First-principles data

Crystal & Symmetry & Case & Method & Remark & E_form [eV] \\
\hline
delafossite CuAlO2 & R-3m, no. 166 & Al(Cu)^{0} center, in-plane strain: +0.8% biaxial, plane: (0001), cell size: 28 atoms, μi = μi(pure element) & r2SCAN meta-GGA & doubtful: it includes the strain energy of another functional's geometry & -0.11 \\
Al3AsSb2 & Cm, no. 8 & As(Sb)^{0} center, supercell size: 30 atoms, reference: pure elements & DFT (PBE) & doubtful: it includes the strain energy of another functional's geometry & -0.63 \\